At the rev-vdW-DF2 level, NF3 adsorbed on W(110)-(2×1)-O with 0.5 ML O in threefold hollows (coverage 0.88 per nm², reacted: split into N (on W) and 3 × F (on W), 3 F-N bonds opened) (remark: not checked against measurements; other products may be lower) shows a reaction energy for chemisorption from the gas, with reaction at the surface (negative = exothermic) of -9.88 eV.
At the ωB97M-V//r2SCAN+rVV10 level, Si2H6 on Si(100)-(2×1) where every dimer carries one NH2 on one atom and one H on the other, the NH2 always on the same side of the row (coverage 0.85 per nm², reacted: split into SiNH5 (with NH2 from the surface, unbound) and SiH3 (on Si), 1 Si-Si bond opened) (remark: not checked against measurements; other products may be lower) shows a reaction energy for chemisorption from the gas, with reaction at the surface (negative = exothermic) of -0.71 eV.
According to rev-vdW-DF2//r2SCAN+rVV10, ZrCp(NMe2)3 adsorbed on α-cristobalite SiO2(101) with 4.9 F per nm² (coverage 0.61 per nm², reacted: split into ZrC9H17N2F (with F from the surface, unbound) and C2H6N (on Si), 1 Zr-N bond opened) (remark: not checked against measurements; other products may be lower) has a reaction energy for chemisorption from the gas, with reaction at the surface (negative = exothermic) of -1.27 eV.
At the rev-vdW-DF2 level, O3 adsorbed on TiN(111) terminated by a complete F layer on the sites of the next N layer (coverage 1.08 per nm², reacted: split into O2 (on Ti) and O (on Ti), 1 O-O bond opened) (remark: not checked against measurements; an idealized termination; other products may be lower) shows a reaction energy for chemisorption from the gas, with reaction at the surface (negative = exothermic) of -6.44 eV.
At the RPBE-D3//r2SCAN+rVV10 level, MeSH adsorbed on bare monoclinic ZrO2(-111) (coverage 0.75 per nm², reacted: split into CH3S (on Zr) and H (on O), 1 S-H bond opened) (remark: not checked against measurements; other products may be lower) shows a reaction energy for chemisorption from the gas, with reaction at the surface (negative = exothermic) of -1.15 eV.
According to RPBE-D3//r2SCAN+rVV10, NF3 adsorbed on hydroxylated bixbyite In2O3(111) with 3.4 × 10¹⁴ bridging OH per cm² (coverage 0.56 per nm², reacted: split into NO (with O from the surface, on O) and 3 × F (on In), 3 F-N bonds opened) (remark: not checked against measurements; other products may be lower) has a reaction energy for chemisorption from the gas, with reaction at the surface (negative = exothermic) of -4.66 eV.
At the ωB97M-V//r2SCAN+rVV10 level, CO2 on an aminated monoclinic HfO2(001) slab with 3.8 bridging NH2 and 3.8 bridging OH per nm² (coverage 0.95 per nm², reacted: CH2NO2 (with NH2 from the surface, on Hf)) (remark: not checked against measurements; the surface is metastable, as it has a lower form; other products may be lower) shows a reaction energy for chemisorption from the gas, with reaction at the surface (negative = exothermic) of -1.25 eV.
According to vdW-DF2, Ti(OiPr)4 adsorbed on bare Ti(0001) (coverage 0.64 per nm², reacted: split into TiC9H20O3 (on Ti), H (on Ti) and C3H7O (on Ti), 1 Ti-O and 1 C-H bonds opened) (remark: the same calculation in r2SCAN+rVV10 missed its lab check; other products may be lower) has a reaction energy for chemisorption from the gas, with reaction at the surface (negative = exothermic) of -4.19 eV.
According to HSE06-D3//r2SCAN+rVV10, Sn(NMe2)4 adsorbed on hydroxylated rutile SnO2(110), with 4.7 terminal OH and 4.7 bridging OH per nm² (coverage 0.78 per nm², reacted: SnC8H25N4 (with H from the surface, on O)) (remark: not checked against measurements; depends on the slab's thickness; other products may be lower) has a reaction energy for chemisorption from the gas, with reaction at the surface (negative = exothermic) of -1.85 eV.
According to HSE06-D3//r2SCAN+rVV10, SiH2I2/hydroxylated wz-ZnO(0001) with a bridging OH coverage of 5.6 nm⁻² (coverage 0.92 per nm², reacted: split into SiH2 (on O) and 2 × I (on Zn), 2 I-Si bonds opened) (remark: not checked against measurements; the slab has an unscreened polarization field; other products may be lower) has a reaction energy for chemisorption from the gas, with reaction at the surface (negative = exothermic) of -5.95 eV.
At the ωB97M-V//r2SCAN+rVV10 level, F2 on GaN(0001), top Ga atoms three-quarters NH2-terminated and one-quarter NH3-terminated (coverage 0.95 per nm², reacted: split into F (unbound) and F (on Ga), 1 F-F bond opened) (remark: not checked against measurements; the slab has an unscreened polarization field; other products may be lower) shows a reaction energy for chemisorption from the gas, with reaction at the surface (negative = exothermic) of -5.19 eV.
At the rev-vdW-DF2//r2SCAN+rVV10 level, N2O adsorbed on Si0.5Ge0.5(100)-(2×1), with one Cl on each dimer atom (coverage 0.82 per nm², reacted: split into N2 (unbound) and O (on Si), 1 N-O bond opened) (remark: not checked against measurements; one random arrangement of the alloy; other products may be lower) shows a reaction energy for chemisorption from the gas, with reaction at the surface (negative = exothermic) of -3.88 eV.
At the HSE06-D3//r2SCAN+rVV10 level, ZnEt2 adsorbed on bare anatase TiO2(001) (coverage 0.78 per nm², reacted: split into ZnC2H5 (on O and Ti) and C2H5 (on Ti), 1 Zn-C bond opened) (remark: not checked against measurements; the real surface's reconstruction is left out; the surface is metastable, as it has a lower form; other products may be lower) shows a reaction energy for chemisorption from the gas, with reaction at the surface (negative = exothermic) of -2.51 eV.
At the r2SCAN+rVV10 level, Ta(NMe2)5 adsorbed on bare NiSi(010), in the setting Pnma, whose b is the shortest axis (coverage 0.44 per nm², reacted: split into TaC8H24N4 (on Ni and Si) and C2H6N (on Ni and Si), 1 Ta-N bond opened) (remark: not checked against measurements; the thin slab distorts; the surface is metastable, as it has a lower form; other products may be lower) shows a reaction energy for chemisorption from the gas, with reaction at the surface (negative = exothermic) of -2.92 eV.
At the RPBE-D3//r2SCAN+rVV10 level, aniline adsorbed on bare β-Si3N4(10-10) (coverage 0.76 per nm², reacted: split into C6H6N (on Si) and H (on N), 1 N-H bond opened) (remark: not checked against measurements; other products may be lower) shows a reaction energy for chemisorption from the gas, with reaction at the surface (negative = exothermic) of -4.08 eV.
According to vdW-DF2, GaEt3/Al(111) (clean surface) (coverage 0.91 per nm², reacted: split into GaC4H10 (on Al) and C2H5 (on Al), 1 Ga-C bond opened) (remark: the same calculation in r2SCAN+rVV10 missed its lab check; other products may be lower) has a reaction energy for chemisorption from the gas, with reaction at the surface (negative = exothermic) of -0.87 eV.
At the ωB97M-V//r2SCAN+rVV10 level, pyridine adsorbed on Ge(100)-(2×1), with one SH and one H on each dimer, and every SH on the same side of the row (coverage 0.78 per nm², reacted: C5H6N (with H from the surface, unbound)) (remark: not checked against measurements; other products may be lower) shows a reaction energy for chemisorption from the gas, with reaction at the surface (negative = exothermic) of -0.60 eV.
According to RPBE-D3//r2SCAN+rVV10, SiH2I2/hydroxylated β-Ga2O3(010) with terminal and bridging OH coverages of 5.8 and 5.8 nm⁻² respectively (coverage 0.73 per nm², reacted: split into SiH2I (on O) and I (on Ga), 1 I-Si bond opened) (remark: not checked against measurements; other products may be lower) has a reaction energy for chemisorption from the gas, with reaction at the surface (negative = exothermic) of -1.57 eV.
At the RPBE-D3//r2SCAN+rVV10 level, adsorbed HBr on clean NiO(100) (coverage 0.73 per nm², reacted: split into Br (on Ni) and H (on O), 1 Br-H bond opened) (remark: not checked against measurements; no Hubbard U) shows a reaction energy for chemisorption from the gas, with reaction at the surface (negative = exothermic) of -1.38 eV.
According to r2SCAN+rVV10, GaEt3 adsorbed on bare AlN(10-10) (coverage 1.08 per nm², reacted: split into GaC4H10 (on Al and N) and C2H5 (on Al), 1 Ga-C bond opened) (remark: not checked against measurements; other products may be lower) has a reaction energy for chemisorption from the gas, with reaction at the surface (negative = exothermic) of -3.14 eV.
At the vdW-DF2 level, TaCl5 on Ta-ended bare θ-TaN(0001) (coverage 1.12 per nm², reacted: split into TaCl3 (on Ta) and 2 × Cl (on Ta), 2 Ta-Cl bonds opened) (remark: the same calculation in r2SCAN+rVV10 missed its lab check; the surface is metastable, as it has a lower form; other products may be lower) shows a reaction energy for chemisorption from the gas, with reaction at the surface (negative = exothermic) of -5.09 eV.
According to r2SCAN+rVV10, an otherwise bare (001) surface of tetragonal β-Mo2N-type W2N with adsorbed PH3 (coverage 0.68 per nm², reacted: split into P (on W) and 3 × H (on W), 3 P-H bonds opened) (remark: this method missed its lab check; the surface is metastable, as it has a lower form; other products may be lower) has a reaction energy for chemisorption from the gas, with reaction at the surface (negative = exothermic) of -3.93 eV.
At the RPBE-D3//r2SCAN+rVV10 level, SiMe3Cl adsorbed on hydroxylated tetragonal SrTiO3(001), SrO-ended, with 3.3 OH that bridge two Sr and 3.3 lattice OH per nm² (coverage 0.83 per nm², reacted: split into SiC3H9 (on O) and Cl (on Sr), 1 Si-Cl bond opened) (remark: not checked against measurements; the real surface's reconstruction is left out; the surface is metastable, as it has a lower form; other products may be lower) shows a reaction energy for chemisorption from the gas, with reaction at the surface (negative = exothermic) of -2.27 eV.
According to rev-vdW-DF2//r2SCAN+rVV10, ClF3/hexagonal La2O3(0001) (clean) (coverage 0.83 per nm², reacted: split into FCl (on La) and 2 × F (on La), 2 Cl-F bonds opened) (remark: not checked against measurements; other products may be lower) has a reaction energy for chemisorption from the gas, with reaction at the surface (negative = exothermic) of -4.00 eV.
At the RPBE-D3//r2SCAN+rVV10 level, SiH2Cl2 adsorbed on bare InAs(110) (coverage 0.64 per nm², reacted: split into SiH2Cl (on As) and Cl (on In), 1 Si-Cl bond opened) (remark: the same calculation in r2SCAN+rVV10 missed its lab check; other products may be lower) shows a reaction energy for chemisorption from the gas, with reaction at the surface (negative = exothermic) of -0.61 eV.
According to RPBE-D3//r2SCAN+rVV10, RuCp2 adsorbed on bare diamond(100), with symmetric dimers (2×1) (coverage 0.99 per nm², reacted: split into RuC10H8 (on C) and 2 × H (on C), 2 C-H bonds opened) (remark: the same calculation in r2SCAN+rVV10 missed its lab check; other products may be lower) has a reaction energy for chemisorption from the gas, with reaction at the surface (negative = exothermic) of -6.16 eV.